DFT results

formula  case  functional  remark  298 K enthalpy referenced to the isolated reactants [kJ/mol]
the product complex of the gas-phase abstraction SiHCl3 + NH2 → SiCl3 + NH3  doublet  PW6B95-D3(BJ)//ωB97X-D3(BJ)  not checked against measurements  -100.2
product complex in the Nb(SiCl3)F4 + HF silylation channel of the gas-phase NbF5 + SiHCl3 reaction  singlet  ωB97M-V//ωB97X-D3(BJ)  not checked against measurements  122.9
intermediate (IM) formed from SiH2Cl2 and SiH2 en route to the insertion product SiH3SiHCl2 in the gas phase  singlet, with both the old and the new bonds, off the path  ωB97M-V//ωB97X-D3(BJ)  not checked against measurements  -73.4
the product complex of the gas-phase reaction Hf(CH3O)3Cp + Si(OH)(NH2)3 → Hf(OSi(NH2)3)(CH3O)2Cp + CH3OH  singlet; second reactant: a molecular model of a silanol on nitride; surface modeled: silicon nitride  r2SCAN-D4//ωB97X-D3(BJ)  not checked against measurements  -80.0
intermediate of the gas-phase ligand exchange Mo(CH2CHCH2)Cp(CO)2 + AlCl3 → MoCpCl(CO)2 + Al(CH2CHCH2)Cl2  singlet, with both the old and the new bonds  ωB97M-V//ωB97X-D3(BJ)  not checked against measurements  -45.5
the reactant complex of the gas-phase ligand exchange TaF5 + SiH2Cl2 → TaClF4 + SiH2ClF  singlet  r2SCAN-D4//ωB97X-D3(BJ)  not checked against measurements  -28.4
the reactant complex of the gas-phase reaction MoOCl4 + Si(OH)(CH3)(OSiH3)2 → MoO(OSi(CH3)(OSiH3)2)Cl3 + HCl  singlet; second reactant: a molecular model of a silanol beside a methyl; surface modeled: a low-k organosilicate  ωB97M-V//ωB97X-D3(BJ)  not checked against measurements  -70.7
ligand-exchange intermediate for MoO2Br2(g) + AlCl3(g) → MoO2BrCl(g) + AlBrCl2(g)  singlet, with both the old and the new bonds  PW6B95-D3(BJ)//ωB97X-D3(BJ)  not checked against measurements  -47.7
reactant complex of the gas-phase reaction Mo(cyclo[CH2CHCHCHCHCHCH])(CO)2 + SiF(OH)(OSiH3)2 → MoH(cyclo[CH2CHCHCHCHCHCH])(OSiF(OSiH3)2)(CO)2  singlet; second reactant: a molecular model of a silanol beside a fluoride; surface modeled: silica  r2SCAN-D4//ωB97X-D3(BJ)  not checked against measurements  -92.9
pre-reactive complex in the gas-phase reaction of MoO2Br2 with Si(NH2)4 to give MoO(NHSi(NH2)3)(OH)Br2  singlet; second reactant: a molecular model of an amino group; surface modeled: silicon nitride  r2SCAN-D4//ωB97X-D3(BJ)  not checked against measurements  -92.8
intermediate of the gas-phase reaction Ru(cyclo[CHCHCHCHN])(EtCp) + Si(NH2)4 → Ru(EtCp)(NH2) + Si(NH2)3(cyclo[NCHCHCHCH])  singlet, whose only reacting bonds are the old Si-N and the new Ru-N; second reactant: a molecular model of an amino group; surface modeled: silicon nitride  r2SCAN-D4//ωB97X-D3(BJ)  not checked against measurements  65.3
the reactant complex of the gas-phase abstraction Ir(EtCp)(chd) + H → Ir(cyclo[CH2CHCHCHCHCH])(EtCp) + H2  doublet; chd: 1,3-cyclohexadiene  r2SCAN-D4//ωB97X-D3(BJ)  not checked against measurements  -124.1